AlCu₆In₅O₁₂ (space group P3̄1m, No. 162) by r2SCAN+U -> formation energy -1.55 eV per atom
C₃Si₄ (space group I2₁3, No. 199), (110) face by DFT-r2SCAN (remark: may be polar) -> surface energy per unit area 2.20 J/m^2